We ran r2SCAN+SOC on an AuPt<sub>2</sub>Sr<sub>6</sub>(11-20) slab (P-31m, trigonal) (thickness t = 7.4 Å) and found that its work function is 2.55 eV.
When TlI3 (Pnma) is calculated with HSE06 hybrid DFT, the atomic volume is 43.3 Å^3/atom.
When Sb substituting for Hf in SrHfO3 (R-3c) (1 in 6) is calculated with r2SCAN+D3(BJ), the total spin magnetic moment of the cell is 1 Bohr magnetons and the maximum site-projected spin moment is 0.224 Bohr magnetons.
We ran HSE06 hybrid DFT on a neutral phosphorus-site vacancy (V<sub>P</sub>) in GaP<sub>3</sub>Se<sub>4</sub>Y<sub>8</sub> (R-3m, rhombohedral) (supercell size: 32 atoms) and found that its D(E) averaged from about 0.4 eV below to about 0.4 eV above E<sub>F</sub> is 0.287 states/eV per atom.